When the gas-phase silylation reaction PtCl₂(CO)₂ + Si₂H₆ → Pt(SiH₃)Cl(CO)₂ + SiH₃Cl is calculated with PW6B95-D3(BJ)//ωB97X-D3(BJ) (remark: not checked against measurements), the reaction enthalpy at 298 K is -109.1 kJ/mol.